Simulation summary

Within LAK, rhombohedral LiCdO2 (space group R-3m, #166) is found to have a density of states N(E) averaged over approximately EF ± 0.2 eV of 1.102 states/eV per atom and an average electron speed at the Fermi level of 1.954 10⁵ m/s. orthorhombic Na2GeO3 (space group Cmc2_1, #36) (+1.5% biaxial strain in the (001) plane) was studied in DFT-r2SCAN, where its E(ε) − E(0) equals 2.469 meV/atom and its mean biaxial stress (tension positive) equals 1.963 GPa.